PET-OMAD-S (machine-learned potential) gives a gallium substitutional on silicon (site 1 of 2) in 4H-SiC (1/16 substitution) a substitution energy of 2.30 eV. r2SCAN+rVV10 gives a sheet of 2H-SnS2 (P-3m1) (1 layer) an ionization energy of 7.07 eV. Experiment gives SnS2 (P-3m1) an ionisation energy of 6.54 eV. WC predicts that the tetragonal InSn (1 1 0) surface (P4/mmm) (slab thickness = 11.7 Å) has a DOS near E_F (about ±0.2 eV) of 0.519 states/eV per atom. r2SCAN+D4 gives the (0001) surface of rhombohedral Bi (R-3m) (15.5 Å film) (remark: doubtful) a work function of 4.12 eV. In the lab, Bi (R-3m) shows a work function of 4.4 eV (average of many determinations). GGA-PBEsol predicts that tetragonal Hf2Ti6CN7 (I4/mmm) has an a-axis length of 6.088 angstrom and a lattice parameter c of 8.639 angstrom. GGA-PBE gives the hcp Cd (0001) surface (slab thickness = 10.6 Å) (remark: doubtful) a DOS near E_F (about ±0.2 eV) of 0.223 states/eV per atom. PET-MAD-S 1.6 (machine-learned potential) gives the trigonal GaAl2As3 (11-20) surface (P3m1) (slab thickness = 6.0 Å) a surface energy γ of 0.84 J m⁻². GGA-PBEsol gives TaNb5N6 (P-6) (remark: doubtful) a DOS near E_F (about ±0.4 eV) of 0.143 states/eV per atom. GGA-PBEsol gives the γ-TiCu (0 0 1) surface (P4/nmm) (slab thickness = 11.7 Å) a surface energy γ of 2.72 J m⁻². vdW-DF2 gives a neutral interstitial hydrogen atom in orthorhombic TiNiGe (Pnma) (24-atom supercell, referenced to the pure elements) (remark: doubtful: it includes the strain energy of another functional's geometry) an E_form of 0.60 eV. GGA-PBE gives the 4H-ZnS (11-20) surface (P63mc) (slab thickness = 7.7 Å) an ionization energy of 6.19 eV. As measured, ZnS (phase not stated) has an ionisation energy of 7.6 eV. GGA-PBE predicts that the (11-20) surface of InAlPSb (P3m1) (4.3 Å film) has an ionization energy of 5.27 eV. PBE+U predicts that orthorhombic Li3MnO2F2 (Cmmm) has a maximum spin magnetic moment on a single atom of 3.820 μB. GGA-PBEsol gives the trigonal BaCd2Sb2 (10-11) surface (P-3m1) (slab thickness = 3.7 Å) a conduction band minimum below the vacuum level of 3.30 eV. GGA-PBE gives the (100) surface of GeC3 (Imm2) (7.1 Å film) a DOS near E_F (about ±0.2 eV) of 0.129 states/eV per atom. GGA-PBEsol predicts that Mg2Cu2SnSb (Pmn21) has a DOS near E_F (about ±0.4 eV) of 0.260 states/eV per atom. GGA-PBE gives tetragonal InTe (I4/mcm) an a-axis length of 8.634 angstrom, a lattice parameter c of 7.229 angstrom, a ρ of 5.975 g/cm^3, a ⟨d_NN⟩ of 3.049 angstrom and a min. internuclear distance of 2.860 angstrom. Experimentally, it has a = 8.42, c = 7.12 Å (TlSe type (B37)) and a density of 6.29 g/cm³ (tetragonal). BLYP+D3 gives a neutral aluminum vacancy defect in monoclinic Ga3AlO6 (Cm) (40-atom supercell, referenced to the pure elements) (remark: doubtful: it includes the strain energy of another functional's geometry) an E_form of 12.62 eV. BLYP gives the orthorhombic Na2CdCl4 (0 1 0) surface (Pbam) (slab thickness = 5.9 Å) an ionization energy of 6.91 eV. GGA-PBE predicts that the chalcostibite CuSbS2 (0 1 0) surface (slab thickness = 9.6 Å) has a surface energy γ of 0.24 J m⁻². GGA-PBEsol predicts that a neutral Au-on-Ag antisite in Au3AgIn (P3m1) (30-atom cell) has an average displacement of first-nearest-neighbor atoms away from the defect site of -0.004 angstrom and a largest host-atom relaxation distance of 0.156 angstrom. GGA-PBE gives cubic Ge7C (P-43m) a DOS near E_F (about ±0.4 eV) of 0.131 states/eV per atom, a modulus of rigidity (Hill average) of 48.97 GPa, an E_VRH of 119.7 GPa, a max. Γ phonon freq. (computed cell) of 472.9 1/cm, a mixing enthalpy (reference states: C and Ge, both in space group Fd-3m) of 304.3 meV atom⁻¹ and a polycrystalline Poisson's ratio ν (Hill average) of 0.222. GGA-PBE predicts that a neutral zinc vacancy defect in hexagonal LiZn3 (P63/mmc) (24-site supercell) (remark: doubtful) has a DOS near E_F (about ±0.4 eV) of 0.267 states/eV per atom. GGA-PBEsol gives a slab cut parallel to the (111) plane of CoSi2 (about 9 Å thick, with iron in place of the outermost silicon) a net spin moment of 0.69 μB per atom. PBE+U gives rock-salt MnO (Fm-3m) (remark: not the ground state) a maximum spin magnetic moment on a single atom of 4.512 μB. Experimentally, it has an ordered moment of 5 μB (for Mn, neutron diffraction). GGA-PBE gives Ga4TeSeS2 (Pm) (remark: doubtful) a static dielectric constant ε_0 of 13.7. r2SCAN meta-GGA gives the trigonal CaMn2PAs (11-20) surface (P3m1) (slab thickness = 7.5 Å) (remark: doubtful: it includes the strain energy of another functional's geometry) a surface energy γ of 0.98 J m⁻². GGA-PBE predicts that monoclinic RuCoSi2 (P21) has an a-axis length of 4.607 angstrom, a unit-cell parameter b of 4.611 angstrom, a lattice parameter c of 4.611 angstrom, a ρ of 7.329 g/cm^3, a ⟨d_NN⟩ of 2.342 angstrom and a cell angle beta (conventional cell) of 90.32 °. MACE-MPA-0 (machine-learned potential) predicts that orthorhombic Si3C2Sn (Cmc21) has a ΔE_f of 0.28 eV atom⁻¹. GGA-PBEsol predicts that monoclinic HfTi2VO8 (Pm) has a maximum spin magnetic moment on a single atom of 0.909 μB. MACE-MPA-0 (machine-learned potential) predicts that the tetragonal Zr3Ga2 (1 0 0) surface (P4/mbm) (slab thickness = 10.9 Å) has a surface energy γ of 1.78 J m⁻². r2SCAN meta-GGA predicts that a neutral nitrogen vacancy defect (site 6 of 8) in monoclinic Si5GeN8 (Pm) (28-atom supercell, referenced to the pure elements) (remark: doubtful: it includes the strain energy of another functional's geometry) has an E_form of 5.96 eV.